Calculated properties

BaCaMgMoO6 in R3, No. 146 was studied in DFT-r2SCAN, where its calculated min. direct gap equals 2.72 eV.

Rb2CoSe2 in Ibam, No. 72 was studied in DFT-HSE06, where its calculated min. direct gap equals 3.44 eV and its bandgap calculated with spin–orbit coupling (SOC) equals 3.31 eV.

Within DFT-HSE06, wurtzite magnesium selenide in P63mc, No. 186 is found to have a calculated min. direct gap of 3.64 eV. Measurements on MgSe (zinc blende, F-43m) find a band gap of 4.05 eV (300 K).

β-sulfuric anhydride was studied in DFT-HSE06, where its calculated min. direct gap equals 7.59 eV.